DFT results

r²SCAN gives RbNb3O8 [P21/m] a volume of 16 Å³ per atom.